[r2SCAN meta-GGA] SnSi2Ge3 [Imm2]: m_h* (harmonic average over directions) = 0.114 mₑ
[optPBE-vdW] Sr4AsBiO [I4mm] (remark: doubtful): m_h* (harmonic average over directions) = 0.270 mₑ
[r2SCAN meta-GGA] CsKZnSiTe4 [I222]: m_h* (harmonic average over directions) = 0.573 mₑ, frequency of the highest optical mode at Γ in the computed cell = 354.5 1/cm, ΔH_mix relative to Cs₂ZnSiTe₄ (I4̄2m) and K₂ZnSiTe₄ (I4̄2m) = 9.919 meV atom⁻¹
[TASK] Li₂CdGeBr₆ [R3]: m_h* (harmonic average over directions) = 1.832 mₑ
[r2SCAN meta-GGA] Ca₄Se₂BrCl₃ [Cm]: m_h* (harmonic average over directions) = 0.859 mₑ
[MGGAC] NaBaBi [F4̄3m] (remark: doubtful): m_h* (harmonic average over directions) = 1.142 mₑ
[r2SCAN+D3(BJ)] AgCuAsO₄ [I4̄]: m_h* (harmonic average over directions) = 1.270 mₑ, maximum atom-resolved spin moment = 0.655 μB
[DFT (PBEsol)] Li2SrPbP2 [P-3m1] (remark: doubtful: the gap is so narrow that the bands may be inverted): m_h* (harmonic average over directions) = 0.204 mₑ
[DFT-LDA] In2Al3P4Sb [R3m]: m_h* (harmonic average over directions) = 0.263 mₑ
[mBEEF] Rb₂NbSeBr₃F₂ [Fmm2] (remark: doubtful): m_h* (harmonic average over directions) = 1.574 mₑ
[WC] Cd₆SeS₅ [P6̄2m] (remark: doubtful): m_h* (harmonic average over directions) = 0.456 mₑ
[HLE17] K₅H₄Br [Immm]: m_h* (harmonic average over directions) = 4.413 mₑ